Simulation summary

[r2SCAN with HSE06 band edges] KNb3O8 (Cmcm), F incorporated on the O sublattice, 8f position, fractional coordinates 0, 0.43, 0.56, synthesis conditions most favouring the defect (remark: further charges may be stable): E_form at the VBM (q = +1) = -3.20 eV, E_form at the VBM (q = 0) = 0.58 eV
[r2SCAN with HSE06 band edges] rutile F2Mg (P42/mnm), Zn incorporated on the Mg sublattice, in the growth regime where the defect forms most readily: E_form at the VBM (q = 0) = 0.02 eV